DFT results

When tetragonal Hf2Mg in I4/mmm, tetragonal is calculated with DFT (r2SCAN), the density is 9.31 g/cc, the formation energy with respect to competing phases is 18 meV atom⁻¹, the cohesive energy is 4.80 eV atom⁻¹ and the total DOS at the Fermi energy is 0.43 per eV per atom.
We ran DFT (r2SCAN) on orthorhombic Al4ThSi2 in Cmmm, orthorhombic and found that its density is 5.27 g/cc, its formation energy with respect to competing phases is 36 meV atom⁻¹, its cohesive energy is 4.47 eV atom⁻¹ and its total DOS at the Fermi energy is 0.39 per eV per atom.